First-principles data

crystal, theory, remark, result
nickel(111) deposited on lanthanum oxide (0001), r2SCAN+rVV10, -, spacing 1.70 Å
tetragonal TiAlN2(001) [rock salt (100)]/tetragonal AlGaAs2(001) [zincblende (100)] junction, r2SCAN+rVV10, -, shortest distance across 2.55 Å; interface dipole -2.63 eV
P21/m Pt6Si5(001) on Pm-3m HoRh(110), r2SCAN+rVV10, -, work of separation 3.64 J/m²; shortest distance across 2.42 Å; contact potential 1.41 eV
cubic lead selenide (100) deposited on tetragonal potassium tetrafluoroaluminate (001), r2SCAN+rVV10 with HSE06 band edges, -, valence offset (film less substrate) 3.88 eV; conduction offset (film less substrate) -5.51 eV
Ir2Si contact on silicon(001), DFT (r2SCAN), -, interface energy 0.0640 J/m²
"P312 SrGeTeO6(11-20) on P-3m1 CaMg2N2(0001), fit 2", r2SCAN+rVV10 with HSE06 band edges, -, valence offset (film less substrate) -2.34 eV; conduction offset (film less substrate) -0.396 eV
"Pm-3m PdCu3(110) on Pmc21 ScAlN2(100) [wurtzite (11-20)], fit 4", r2SCAN+rVV10, -, shortest distance across 1.86 Å; interface dipole 2.28 eV
Pm-3m ErMg(110) on Pnma YAlO3(001), r2SCAN+rVV10, -, shortest distance across 2.14 Å; interface dipole 0.933 eV
cubic TiRu(110)/trigonal barium antimonate (10-11) junction, r2SCAN+rVV10, this method failed a lab check: work of separation, work of separation 3.09 J/m²
cubic Hg3S2Cl2(100)/cubic germanium(100) junction, r2SCAN+rVV10, -, work of separation 1.28 J/m²; shortest distance across 2.26 Å; interface dipole 0.404 eV
"orthorhombic strontium stannate (001)/cubic germanium(110) junction, coincidence cell 2", r2SCAN+rVV10, -, work of separation 1.68 J/m²; shortest distance across 1.82 Å; interface dipole -0.768 eV
"cubic dirhodium phosphide (111)/orthorhombic SrGa2Te4(110) junction, coincidence cell 2", r2SCAN+rVV10, -, shortest distance across 2.44 Å; interface dipole 0.0927 eV